* HfTiN2 (P63/mmc), (11-20) surface, 6.1 Å film: r2SCAN+SOC computed band-gap energy 0.00 eV
* KTlCdSnTe4 (I222), (010) surface, 16.8 Å film: HSE06 computed band-gap energy 1.98 eV
* MgHf2O5 (010) (Cmcm, #63), thickness t = 10.3 Å: LAK computed band-gap energy 3.80 eV
* YWN3 (010) (C2/m, #12), thickness t = 5.3 Å: HSE12s computed band-gap energy 1.43 eV
* monoclinic RhBi2 (001), thickness t = 12.3 Å: r2SCAN computed band-gap energy 0.00 eV [lab value: bulk RhBi2 (phase not stated): band gap = 0 eV (a metal, no gap)]
* Sr2VN3 (001) (C2/c, #15), thickness t = 6.1 Å: HISS+SOC computed band-gap energy 3.09 eV
* Pd4Pt2Ge3 (Amm2, #38): WC computed band-gap energy 0.00 eV
* MnPdP (P4/nmm), (100) surface, 9.1 Å film: PBEsol+DMFT computed band-gap energy 0.00 eV
* TlAt (Fm-3m), (001) surface, 3.5 Å film: PBEsol+SOC computed band-gap energy 1.09 eV
* ordered Si0.5Ge0.25Sn0.25 (100) (Ama2, #40), slab thickness 6.0 Å, H-passivated: PBEsol computed band-gap energy 1.24 eV
* ordered Rb0.5K0.5MnF3 (I-42m, #121): PBEsol+U (remark: not the ground state) computed band-gap energy 2.49 eV
* Pd6CuAl2 (100) (Fmmm, #69), thickness t = 6.0 Å: HSE12s computed band-gap energy 0.00 eV
* Au2Ag3, (0001)-oriented film, approx. thickness: 12 Å, orientation: {111} (parent cubic basis), substitution: Li for outermost Ag: LDA+SOC computed band-gap energy 0.00 eV
* Sc3NiAl3Si2 (10-10) (P-62m, #189), thickness t = 11.3 Å: HSE06 computed band-gap energy 0.00 eV
* Cd3Sn2PbAs3Sb3 (Cm, #8): PBEsol computed band-gap energy 0.00 eV
* InAlSe3 (R3m): HSE06+D3(BJ) computed band-gap energy 1.56 eV
* NiSbTe (P213), (001) surface, 12.5 Å film: HSEsol computed band-gap energy 0.00 eV
* VPdAu (100) (I4mm, #107), thickness t = 11.0 Å: r2SCAN+D3(BJ) computed band-gap energy 0.00 eV
* TaCo3Al2 (P4/mmm, #123): LAK computed band-gap energy 0.00 eV
* LaAs2 (010) (P21/c, #14), thickness t = 13.7 Å: PBEsol computed band-gap energy 0.00 eV
* YPt2Al (10-10) (P63/mmc, #194), thickness t = 11.2 Å: MVS computed band-gap energy 0.00 eV
* CaAl2O4 (010) (P21/m, #11), thickness t = 3.8 Å: HSE06 computed band-gap energy 5.08 eV
* LaScGa2 (Fm-3m), (110) surface, 5.0 Å film: HISS computed band-gap energy 0.00 eV
* CsMo3S3 (P63/m, #176): r2SCAN+rVV10 computed band-gap energy 0.00 eV
* Ni2Se3 (R-3c, #167): vdW-DF3-opt1 computed band-gap energy 0.00 eV
* Ag2Nb3Se6Te (Amm2, #38): BEEF-vdW computed band-gap energy 0.00 eV
* HfZr3Co4Ni4In4 (P-43m): HSE12s computed band-gap energy 0.00 eV
* SnTaO3 (100) (C2, #5), thickness t = 5.2 Å: HSE12 computed band-gap energy 1.94 eV
* Ba2NiSbO6 (Fm-3m, #225): r2SCAN computed band-gap energy 0.00 eV
* Zr3Pt3ZnAl2 (Amm2), (010) surface, 12.2 Å film: HSEsol+SOC computed band-gap energy 0.00 eV
* WPt2Ni, (100) film, about 10 Å thick ({110} on the underlying tetragonal axes), with Co for the outermost Ni: HSE06 computed band-gap energy 0.00 eV
* SrTlO2Br (010) (P21/m, #11), thickness t = 8.7 Å: HSE06 computed band-gap energy 3.51 eV